DFT results

Compound  System  Method  Remark  Shortest Ga-Se distance (Ga with 4 neighbors) [Å]  Longest Ga-Se distance (Ga with 4 neighbors) [Å]  Shortest Ga-Se distance (Ga with 6 neighbors) [Å]  Longest Ga-Se distance (Ga with 6 neighbors) [Å]
single-layer Ga$_{2}$Se$_{3}$ with an α-In$_{2}$Se$_{3}$-type structure  at +1% biaxial strain, relaxed from a polar start, fourfold metal below and sixfold above  r²SCAN+rVV10  not checked against measurements  2.32  2.47  2.52  2.72